hexagonal Zr2Be3Si in P6_3/mmc, #194 was studied in GGA-PBE, where its formation energy equals -0.3 eV/atom.
rhombohedral Li5ScS4 in R-3m, #166 (non-spin-polarized) was studied in r²SCAN, where its formation energy equals -1.6 eV/atom.
Within r²SCAN, hexagonal ThCuGa in P6_3mc, #186 is found to have a formation energy of -0.5 eV/atom.
Within r²SCAN+rVV10, orthorhombic NaOH in Ama2, #40 is found to have a formation energy of -1.4 eV/atom. Experimentally, NaOH (rhombic, Cmcm) has a formation enthalpy of -425 kJ/mol, or -1.47 eV/atom (298 K).
Within GGA-PBE, monoclinic Ni7Si4P8 in C2/m, #12 is found to have a formation energy of -0.4 eV/atom.
Within r²SCAN, hexagonal MgIr2 in P6_3/mmc, #194 is found to have a formation energy of -0.3 eV/atom.
Within r²SCAN, hexagonal SmMn6Ge6 in P6/mmm, #191 is found to have a formation energy of -0.3 eV/atom.
Within GGA-PBE, YPd2 in Imma is found to have a formation energy of -0.8 eV/atom.